Simulation summary

| Compound | Space group | Theory | Remark | Result |
|---|---|---|---|---|
| Cs3KMoWO8 | P3m1 | mTASK | - | computed band-gap energy 6.09 eV |
| CuY2Mg | P4mm | N12 | - | electronic DOS in a window of about ±0.2 eV centered on the Fermi energy 1.492 states/eV per atom; Fermi velocity averaged over the Fermi surface 2.566 10⁵ m/s |
| CuAg4NCl2 | Immm | r2SCAN+SOC | - | volume per atom 19.7 A^3/atom |
| lithium triniobate (LiNb3O8) | Cm | r2SCAN+D3(BJ)-ATM | doubtful | electron effective mass 3.18 mₑ |